DFT results

| formula | system | method | remark | H→D isotope shift of the defect's harmonic vibrational frequency [cm⁻¹] | harmonic H/D frequency ratio with the defect's H replaced by D | isotopic shift Δν in the harmonic approximation (³⁰Si relative to ²⁸Si at a site 1.67 Å from the H of the defect) [cm⁻¹] |
|---|---|---|---|---|---|---|
| c-silicon | H_i–Au_Si, charge +1, C1 symmetry, local vibrational mode: the 2nd highest of 2, mainly a stretch of Si-H | DFT-r2SCAN | a nearby empty level may soften the modes too much; less sure, as it changed much in a smaller cell; rough, as the stretch pulls hard on its neighbours | -319.8 | 1.379 | -1.7 |